| Compound | Symmetry | System | Functional | Remark | Result | lab value |
|---|---|---|---|---|---|---|
| Cl₆Rb₂W | Fm-3m | - | PBE | - | net magnetic moment μ 0.22 μB/atom | - |
| LiCo3Fe2O8 | R-3m | - | r2SCAN+U | - | net magnetic moment μ 0.00 μB/atom | - |
| AlCl₆CsMg | P312 | - | r2SCAN+rVV10 | - | enthalpy of formation -2.10 eV/atom | - |
| Hf2Ni2Be15 | R-3m | - | r2SCAN | - | net magnetic moment μ 0.00 μB/atom | - |
| Cl₃Tl | C2/m | - | HSE06 | - | calculated smallest valence-to-conduction band separation at the same k-point 3.40 eV | - |
| hexagonal Laves phase Mn2Co3Ge | P63/mmc | - | PBE | - | anisotropy field μ0H_A (PBE) 0.6 T; PBE magnetic hardness parameter 0.40; upper bound on the energy product (PBE) 526 kJ/m³; spontaneous magnetization μ_0M_s in GGA-PBE 1.75 T | - |
| P | Pm-3m | - | PBE | - | enthalpy of formation 0.09 eV/atom | P (red): formation enthalpy = -4.17 kcal/mol (298 K, relative to white phosphorus) |
| AgCo₃CrSe₅ | Pm | - | r2SCAN | - | maximum local magnetic moment 2.92 μ_B; spontaneous magnetization 0.00 T; E(lowest non-FM order) − E(FM) -112 meV per magnetic atom | - |
| Au₄BrI₃ | Cm | - | r2SCAN+rVV10 | - | net magnetic moment μ 0.00 μB/atom | - |
| As₄GeTe₄ | P-3m1 | - | r2SCAN+rVV10 | - | atomic volume 26.4 Å³ per atom | - |
| Nb₂Os₃Y | P4/mmm | - | r2SCAN | - | maximum local magnetic moment 0.23 μ_B; spontaneous magnetization 0.00 T; magnitude of the spin polarisation of the Fermi-level density of states 0.0 %; E(lowest non-FM order) − E(FM) -11 meV per magnetic atom | - |
| Be₃K₂O₃S | P321 | - | r2SCAN+rVV10 | - | net magnetic moment μ 0.00 μB/atom | - |
| AuBiCs₂F₆ | Fm-3m | - | HSE06 | - | calculated smallest valence-to-conduction band separation at the same k-point 3.57 eV | - |
| B₂Os₂Th | I4/mmm | - | r2SCAN | - | net magnetic moment μ 0.00 μB/atom | - |
| MoTeS | P21/m | - | r2SCAN+D4 | - | E_exf 18.2 meV Å⁻² | - |
| I₆K₂Re | P2₁/c | - | PBE | - | calculated E_g 0.98 eV | - |
| CaHfO₃ | R3c | - | HSE06 | - | calculated E_g 6.41 eV | - |
| BC₃La₂Sc | P4/mmm | - | r2SCAN | - | calculated E_g 0.00 eV | - |
| BrCl₃O₄Si₃ | C2 | - | r2SCAN | - | enthalpy of formation -2.23 eV/atom | - |
| Cs₂F₅Tl | C2/m | - | r2SCAN | - | calculated E_g 3.85 eV | - |
| CoCr₄GaGe₂ | I4/mcm | double counting: fixed, kelvin: 600 | PBEsol+DMFT at 600 K with a fixed double counting | - | proportion of states on the magnetic ions at the poorer edge of the DMFT band gap, defined as 0 if the gap is absent or set by a broad band 0.0 % | - |
| ThVF6 | Fm-3m | - | r2SCAN+U | the magnetic order is undecided | net magnetic moment μ 0.00 μB/atom | - |
| BH₄Na | Cmc2₁ | - | PBE | - | theoretical density 0.98 g/cc; E_compound − E_competing phases 7 meV per atom; crystal binding energy relative to isolated atoms 3.06 eV/atom | BH4Na (Fm-3m): density = 1074 kg/m³ (298 K) |
| Ga₂HfZn₃ | P4/mmm | - | r2SCAN | - | enthalpy of formation -0.27 eV/atom | - |